formula & symmetry & method & result \\
\hline
orthorhombic HoK2O8PW & Ibca, No. 73 & r2SCAN & field gradient Vzz (K) -2.55 ×10²¹ V/m²; field gradient's asymmetry (K) 0.31; quadrupole coupling size (K) 3.71 MHz; highest NQR line (K) 1.89 MHz; field gradient Vzz (W) 8.02 ×10²¹ V/m²; field gradient's asymmetry (W) 0.76 \\
Ni4Pt4Cu5 & I4/m & r2SCAN & field gradient Vzz (Ni) -2.86 ×10²¹ V/m²; field gradient's asymmetry (Ni) 0.07; quadrupole coupling size (Ni) 11.2 MHz; highest NQR line (Ni) 5.61 MHz \\
monoclinic BBr3Cl2Sc4 & C2/m, No. 12 & r2SCAN & reflectance (450 nm) 16 %; reflectance (550 nm) 24 %; reflectance (633 nm) 30 %; reflectance (650 nm) 30 % \\
alpha-silver neptunyl(V) selenite & - & r2SCAN & magnetic moment 0.00 μB/atom \\